Relaxed structures from a DFT study of Sn on In's site at the In core of the 90° Shockley partial in InP (F-43m)

They can include metastable forms and reference structures, such as a clean host or a free molecule. Learned potentials proposed many of the starting structures, and made any amorphous part.

The defect in the dipole's cell (In287P288Sn, charge +1), relaxed in r2SCAN:
576
Lattice="20.4103 -20.5032 0.021 22.9027 20.5032 -0.0398 0 0 16.707" pbc="T T T"
P 11.417 -10.667 0.021
P 21.137 -7.262 0.002
P 28.305 -7.271 0.004
In 8.95 -6.37 0.015
In 23.545 -6.398 -0.001
In 30.702 -6.431 0.023
P 30.781 -3.866 0.01
P 37.692 -3.929 -0.001
P 8.849 -3.812 0.013
P 23.695 -3.838 -0.005
In 3.961 -2.982 0.005
In 18.931 -2.988 -0.004
P 19.364 -0.453 -0.009
In 1.103 0.426 0.001
In 8.182 0.392 0.03
P 36.878 2.937 -0.008
P 22.071 2.989 -0.012
In 17.379 3.905 -0.003
In 24.489 3.865 -0.014
P 17.444 6.446 0.003
P 24.6 6.42 -0.006
P 31.883 6.361 0.039
In 19.838 7.284 -0.005
In 27.021 7.266 0
In 34.306 7.252 -0.007
P 12.651 9.796 -0.017
P 19.842 9.834 0.004
P 27.053 9.827 -0.006
In 15.047 10.631 0.03
In 22.239 10.694 -0.01
In 29.472 10.684 0.007
P 29.439 13.247 -0.015
P 22.183 13.251 -0.015
In 17.393 14.028 -0.004
In 24.587 14.104 -0.022
In 19.638 17.494 -0.032
P 3.529 -0.442 0.064
In 31.866 3.782 0.113
P 15.006 13.177 0.088
In 14.555 0.612 0.206
In 33.184 -3.086 0.288
P 33.932 -0.615 0.902
In 12.062 0.565 1.483
P 36.004 -0.629 1.742
P 12.753 -3.721 1.925
In 12.672 -6.303 2.029
P 30.051 -0.498 2.006
In 25.389 0.446 1.99
In 40.843 0.448 2.038
P 11.426 3.055 2.023
In 6.754 3.913 2.001
In 9.05 7.28 2.002
In 23.223 17.51 2.048
P 22.837 20.056 2.045
P 17.624 -17.506 2.088
In 20.034 -16.647 2.093
P 19.91 -14.093 2.091
P 27.074 -14.053 2.065
In 15.029 -13.265 2.097
In 22.313 -13.237 2.088
P 15.035 -10.686 2.092
P 22.283 -10.682 2.087
P 29.453 -10.688 2.084
In 31.861 -9.896 2.083
In 10.215 -9.764 2.115
In 17.462 -9.824 2.093
In 24.679 -9.818 2.086
P 31.844 -7.362 2.093
P 17.517 -7.257 2.098
P 24.72 -7.265 2.086
P 10.231 -7.177 2.101
In 19.943 -6.405 2.092
In 27.119 -6.422 2.085
P 27.227 -3.865 2.076
P 5.221 -3.816 2.106
P 20.1 -3.845 2.096
In 36.513 -3.141 2.102
In 22.524 -2.968 2.079
In 29.622 -3.039 2.094
In 7.644 -2.922 2.141
In 15.282 -2.936 2.057
P 15.906 -0.444 2.117
P 22.948 -0.428 2.057
In 4.772 0.425 2.129
In 18.283 0.423 2.107
P 4.405 2.976 2.079
P 18.508 2.981 2.082
P 25.709 2.992 2.062
In 35.544 3.722 2.079
In 28.163 3.825 2.072
In 20.903 3.854 2.082
In 13.815 3.958 2.065
P 35.507 6.319 2.068
P 21.007 6.411 2.085
P 28.243 6.392 2.082
P 13.847 6.485 2.076
In 30.677 7.24 2.132
In 16.259 7.271 2.093
In 23.408 7.281 2.084
P 16.245 9.812 2.115
P 23.437 9.84 2.082
P 30.706 9.821 2.096
In 18.639 10.665 2.094
In 25.848 10.698 2.081
P 18.584 13.215 2.094
P 25.812 13.26 2.071
In 20.971 14.086 2.076
In 28.228 14.125 2.076
P 20.835 16.641 2.057
In 34.225 -6.539 2.222
P 7.229 -0.377 2.248
P 33.034 2.885 2.251
P 34.165 -4.002 2.41
In 32.353 0.417 2.651
P 12.331 -0.433 3.866
In 28.83 0.429 4.038
In 37.082 0.428 3.991
In 11.642 -2.904 4.087
P 26.446 -0.44 4.13
P 39.561 -0.439 4.055
In 1.127 0.432 4.15
P 14.932 2.965 4.124
P 36.849 2.971 4.149
P 7.894 3.114 4.137
In 39.288 3.84 4.129
Sn 10.266 3.942 4.101
P 10.257 6.469 4.119
P 24.435 16.647 4.141
In 19.635 17.525 4.133
P 21.229 -17.519 4.179
In 23.623 -16.655 4.182
P 16.275 -14.104 4.179
P 23.501 -14.104 4.178
In 18.694 -13.246 4.178
In 25.887 -13.241 4.171
P 11.42 -10.679 4.194
P 18.675 -10.686 4.177
P 25.85 -10.695 4.174
In 28.245 -9.87 4.168
In 13.834 -9.769 4.172
In 21.087 -9.83 4.176
P 21.139 -7.272 4.175
P 28.249 -7.332 4.174
P 13.861 -7.183 4.15
In 30.66 -6.591 4.187
In 16.312 -6.368 4.182
In 23.542 -6.402 4.172
In 9.029 -6.243 4.193
P 30.641 -4.069 4.167
P 37.701 -3.906 4.204
P 16.433 -3.803 4.189
P 23.686 -3.846 4.167
P 9.064 -3.633 4.199
In 3.935 -2.994 4.184
In 18.902 -2.968 4.178
In 26.091 -2.986 4.162
P 3.532 -0.45 4.173
P 19.363 -0.436 4.234
In 14.729 0.389 4.201
In 21.795 0.436 4.176
P 29.357 2.948 4.183
P 22.087 2.987 4.165
In 17.326 3.833 4.164
In 24.506 3.857 4.155
P 17.411 6.39 4.18
P 24.617 6.419 4.165
P 31.879 6.352 4.243
In 34.309 7.237 4.163
In 12.683 7.29 4.169
In 19.81 7.251 4.173
In 27.036 7.281 4.166
P 12.632 9.821 4.175
P 19.829 9.806 4.177
P 27.08 9.85 4.165
In 15.049 10.611 4.212
In 22.225 10.677 4.171
In 29.502 10.732 4.175
P 22.174 13.234 4.163
P 29.508 13.314 4.158
In 17.392 14.042 4.188
In 24.576 14.092 4.157
In 31.85 3.774 4.333
P 15.022 13.149 4.265
In 8.364 0.562 4.368
In 32.926 -3.124 4.489
P 32.253 -0.635 5.128
In 10.839 0.561 5.645
P 30.174 -0.632 5.949
P 36.12 -0.502 6.136
In 40.815 0.433 6.146
In 29.582 -3.125 6.239
In 25.36 0.46 6.246
P 4.394 2.981 6.246
P 11.417 3.044 6.154
In 13.841 3.876 6.212
In 28.129 3.856 6.245
P 13.839 6.422 6.246
In 9.05 7.277 6.248
P 25.803 13.243 6.243
In 20.972 14.094 6.248
In 28.218 14.104 6.241
P 20.832 16.653 6.225
In 23.22 17.522 6.226
P 22.846 20.072 6.193
P 17.601 -17.517 6.261
In 20.018 -16.66 6.266
P 19.9 -14.103 6.269
P 27.074 -14.061 6.272
In 15.071 -13.221 6.268
In 22.305 -13.248 6.269
P 15.052 -10.655 6.256
P 22.274 -10.691 6.267
P 29.454 -10.686 6.253
In 31.856 -9.874 6.293
In 10.217 -9.768 6.281
In 17.478 -9.814 6.264
In 24.67 -9.826 6.261
P 17.529 -7.255 6.257
P 24.705 -7.274 6.263
P 31.844 -7.337 6.299
P 10.231 -7.18 6.279
In 27.107 -6.45 6.265
In 19.953 -6.404 6.262
In 12.672 -6.306 6.264
P 27.19 -3.898 6.262
P 5.201 -3.844 6.262
P 20.106 -3.849 6.256
P 12.744 -3.719 6.268
In 22.529 -2.976 6.258
In 36.505 -3.049 6.276
In 7.611 -2.924 6.262
In 15.252 -2.92 6.302
P 6.992 -0.427 6.306
P 22.954 -0.438 6.262
In 4.618 0.42 6.293
In 18.129 0.428 6.31
P 18.486 2.975 6.257
P 25.69 3.004 6.254
In 20.894 3.841 6.251
In 35.637 3.846 6.279
In 6.756 3.901 6.281
P 21.002 6.401 6.259
P 28.233 6.415 6.263
P 35.556 6.405 6.254
In 16.243 7.251 6.272
In 23.406 7.267 6.252
In 30.664 7.267 6.307
P 16.241 9.797 6.298
P 23.435 9.827 6.256
P 30.701 9.84 6.27
In 18.637 10.649 6.265
In 25.846 10.683 6.252
P 18.592 13.2 6.266
In 34.236 -6.529 6.369
P 15.667 -0.382 6.422
P 33.218 2.941 6.432
P 34.189 -3.986 6.486
In 33.842 0.466 6.823
P 10.574 -0.428 8.023
In 29.129 0.436 8.192
In 37.358 0.405 8.169
P 25.872 -10.651 8.348
In 28.277 -9.824 8.345
P 13.894 -7.23 8.329
P 16.486 -3.844 8.348
In 26.101 -2.96 8.343
In 11.273 -2.908 8.254
P 19.367 -0.454 8.348
P 39.744 -0.453 8.279
P 26.643 -0.433 8.261
In 21.771 0.44 8.331
P 36.878 2.937 8.346
P 7.931 2.977 8.329
P 22.072 2.989 8.344
P 29.391 2.977 8.312
P 14.989 3.103 8.329
In 10.274 3.911 8.292
In 17.372 3.899 8.344
In 24.489 3.866 8.341
In 39.292 3.854 8.323
P 10.261 6.449 8.308
P 24.6 6.42 8.348
In 12.664 7.26 8.336
In 19.836 7.283 8.349
In 34.306 7.253 8.346
P 12.65 9.796 8.342
P 27.054 9.828 8.348
In 22.238 10.694 8.344
P 29.441 13.249 8.338
P 22.182 13.251 8.338
In 17.393 14.027 8.35
In 24.587 14.104 8.332
P 24.453 16.661 8.314
In 19.637 17.494 8.322
P 21.225 -17.521 8.352
In 23.621 -16.658 8.357
P 16.279 -14.09 8.361
P 23.509 -14.1 8.354
In 18.698 -13.236 8.36
In 25.886 -13.197 8.354
P 11.417 -10.667 8.376
P 18.674 -10.676 8.358
In 13.842 -9.801 8.352
In 21.087 -9.822 8.357
P 21.136 -7.262 8.356
P 28.304 -7.27 8.352
In 8.951 -6.366 8.369
In 16.335 -6.398 8.351
In 23.545 -6.398 8.354
In 30.702 -6.43 8.377
P 30.781 -3.865 8.362
P 37.692 -3.929 8.352
P 8.852 -3.807 8.366
P 23.695 -3.837 8.35
In 3.962 -2.981 8.36
In 18.932 -2.988 8.352
P 3.533 -0.441 8.417
In 1.106 0.426 8.353
In 8.181 0.397 8.387
P 17.442 6.442 8.359
P 31.883 6.361 8.393
In 27.021 7.267 8.353
P 19.842 9.833 8.356
In 15.047 10.631 8.388
In 29.473 10.685 8.361
P 15.006 13.177 8.442
In 31.866 3.782 8.467
In 33.184 -3.086 8.642
In 14.55 0.584 8.55
P 33.931 -0.615 9.255
In 12.062 0.589 9.818
P 36.004 -0.628 10.096
P 12.751 -3.716 10.279
In 25.389 0.445 10.345
P 17.627 -17.505 10.44
In 20.038 -16.648 10.444
P 19.912 -14.094 10.444
P 27.082 -14.06 10.42
In 22.316 -13.241 10.444
P 15.036 -10.686 10.447
P 22.286 -10.684 10.44
P 29.45 -10.679 10.43
In 31.859 -9.894 10.444
In 17.462 -9.824 10.449
In 24.683 -9.82 10.442
P 31.845 -7.358 10.447
P 24.721 -7.266 10.439
In 19.943 -6.405 10.447
In 27.12 -6.424 10.437
In 12.671 -6.297 10.382
P 27.228 -3.866 10.428
In 22.524 -2.968 10.435
In 29.622 -3.039 10.447
In 15.28 -2.93 10.413
P 30.051 -0.498 10.36
P 22.947 -0.428 10.414
In 40.846 0.449 10.391
P 4.391 2.975 10.422
P 11.429 3.036 10.359
P 18.5 2.983 10.433
P 25.708 2.992 10.417
In 35.545 3.723 10.433
In 28.163 3.825 10.426
In 6.749 3.898 10.392
In 13.789 3.945 10.402
In 20.896 3.854 10.435
P 35.507 6.319 10.422
P 21.006 6.411 10.439
P 28.243 6.392 10.435
P 13.845 6.477 10.438
In 9.061 7.286 10.392
In 16.252 7.267 10.448
In 23.407 7.28 10.438
P 23.437 9.839 10.435
P 30.706 9.822 10.449
In 18.639 10.664 10.447
In 25.848 10.698 10.435
P 18.586 13.216 10.448
P 25.811 13.259 10.425
In 20.972 14.087 10.429
In 28.227 14.125 10.43
P 20.836 16.643 10.411
In 23.223 17.511 10.402
P 22.84 20.058 10.397
In 15.029 -13.265 10.451
In 10.214 -9.763 10.468
P 17.517 -7.257 10.454
P 10.231 -7.175 10.455
P 5.221 -3.817 10.459
P 20.099 -3.844 10.452
In 36.514 -3.14 10.456
In 7.643 -2.92 10.495
P 15.907 -0.442 10.474
In 4.781 0.428 10.484
In 18.281 0.425 10.462
In 30.677 7.24 10.485
P 16.248 9.811 10.47
In 34.226 -6.537 10.577
P 7.236 -0.379 10.604
P 33.034 2.885 10.604
P 34.165 -4 10.763
In 32.352 0.418 11.005
P 12.317 -0.42 12.209
In 37.084 0.429 12.345
In 11.64 -2.888 12.439
P 39.564 -0.436 12.408
In 28.83 0.429 12.392
P 21.228 -17.519 12.533
In 23.625 -16.66 12.535
P 16.276 -14.104 12.532
P 23.506 -14.107 12.532
In 18.696 -13.247 12.531
In 25.896 -13.248 12.525
P 11.42 -10.678 12.547
P 18.677 -10.687 12.53
P 25.854 -10.698 12.527
In 28.249 -9.869 12.522
In 13.833 -9.766 12.525
In 21.09 -9.831 12.529
P 21.141 -7.273 12.528
P 28.249 -7.33 12.528
P 13.86 -7.181 12.504
In 30.661 -6.59 12.541
In 16.31 -6.364 12.537
In 23.545 -6.403 12.525
In 9.028 -6.241 12.547
P 30.641 -4.068 12.52
P 16.429 -3.799 12.546
P 23.688 -3.848 12.52
In 3.936 -2.993 12.537
In 18.898 -2.965 12.533
In 26.093 -2.989 12.516
P 3.536 -0.449 12.526
P 26.447 -0.442 12.484
In 1.132 0.433 12.503
In 14.714 0.398 12.549
In 21.791 0.437 12.532
P 29.357 2.948 12.537
P 14.921 2.972 12.473
P 22.082 2.988 12.518
P 36.852 2.972 12.502
P 7.88 3.101 12.494
In 17.312 3.832 12.516
In 39.292 3.84 12.483
In 10.268 3.937 12.466
In 24.502 3.856 12.508
P 17.411 6.39 12.534
P 24.616 6.419 12.518
P 10.262 6.478 12.473
In 34.309 7.238 12.517
In 12.656 7.296 12.521
In 19.807 7.252 12.526
In 27.035 7.281 12.519
P 12.643 9.832 12.528
P 19.829 9.807 12.53
P 27.08 9.85 12.518
In 22.225 10.678 12.524
In 29.501 10.731 12.528
P 22.174 13.235 12.517
P 29.508 13.313 12.512
In 17.395 14.046 12.542
In 24.576 14.093 12.51
P 24.436 16.648 12.494
In 19.638 17.528 12.486
P 37.703 -3.902 12.557
P 9.063 -3.633 12.551
P 19.359 -0.433 12.592
P 31.879 6.353 12.597
In 15.054 10.619 12.565
P 15.027 13.156 12.618
In 8.357 0.581 12.735
In 31.85 3.774 12.686
In 32.927 -3.123 12.843
P 32.253 -0.634 13.482
In 10.841 0.582 14.008
P 30.174 -0.632 14.303
P 36.121 -0.501 14.489
In 40.817 0.434 14.499
P 11.435 3.032 14.537
P 22.848 20.073 14.545
P 17.603 -17.516 14.616
In 20.021 -16.661 14.621
P 19.901 -14.104 14.623
P 27.082 -14.066 14.626
In 22.308 -13.25 14.62
In 15.071 -13.221 14.62
P 15.052 -10.654 14.608
P 22.277 -10.693 14.621
P 29.451 -10.679 14.613
In 31.854 -9.873 14.639
In 10.216 -9.768 14.635
In 17.478 -9.814 14.616
In 24.674 -9.828 14.612
P 17.53 -7.254 14.609
P 24.707 -7.276 14.617
P 10.23 -7.18 14.631
In 27.109 -6.453 14.62
In 19.953 -6.404 14.614
In 12.67 -6.302 14.616
P 27.192 -3.899 14.616
P 5.199 -3.848 14.616
P 20.106 -3.849 14.608
P 12.738 -3.716 14.622
In 29.583 -3.125 14.593
In 22.529 -2.977 14.611
In 36.506 -3.048 14.629
In 7.609 -2.929 14.615
P 22.954 -0.439 14.616
In 4.619 0.422 14.649
In 25.36 0.459 14.6
P 4.381 2.981 14.61
P 18.478 2.977 14.611
P 25.689 3.003 14.607
In 20.888 3.84 14.604
In 35.638 3.846 14.632
In 6.75 3.889 14.601
In 13.822 3.866 14.57
In 28.128 3.856 14.598
P 13.839 6.419 14.589
P 21 6.4 14.612
P 28.233 6.415 14.616
P 35.557 6.406 14.607
In 9.062 7.281 14.565
In 16.237 7.251 14.622
In 23.405 7.267 14.605
P 23.434 9.826 14.609
P 30.701 9.84 14.624
In 18.638 10.651 14.619
In 25.845 10.681 14.606
P 18.593 13.201 14.619
P 25.801 13.241 14.597
In 20.973 14.095 14.602
In 28.215 14.101 14.593
P 20.832 16.654 14.578
In 23.221 17.522 14.58
P 31.845 -7.335 14.653
In 34.237 -6.527 14.721
In 15.244 -2.913 14.657
P 6.988 -0.438 14.666
In 18.116 0.431 14.665
In 30.663 7.267 14.661
P 16.244 9.798 14.65
P 34.19 -3.984 14.839
P 15.649 -0.372 14.778
P 33.219 2.941 14.785
In 33.843 0.466 15.176
P 10.575 -0.435 16.391
In 29.129 0.436 16.546
In 37.359 0.405 16.522
In 11.267 -2.913 16.612
P 39.744 -0.453 16.632
P 26.643 -0.433 16.614
In 10.272 3.908 16.612
P 10.261 6.447 16.647
P 21.224 -17.521 16.713
In 23.62 -16.658 16.717
P 16.279 -14.09 16.714
P 23.509 -14.1 16.711
In 18.698 -13.236 16.713
In 25.885 -13.196 16.69
P 18.674 -10.676 16.71
P 25.872 -10.651 16.704
In 13.842 -9.801 16.704
In 21.087 -9.822 16.707
In 28.277 -9.824 16.701
P 13.894 -7.23 16.68
In 16.334 -6.398 16.702
P 16.485 -3.843 16.698
In 26.102 -2.961 16.697
In 21.768 0.441 16.683
P 7.931 2.973 16.667
P 29.391 2.977 16.665
P 14.992 3.121 16.692
In 39.292 3.854 16.677
In 12.664 7.259 16.671
P 24.453 16.661 16.668
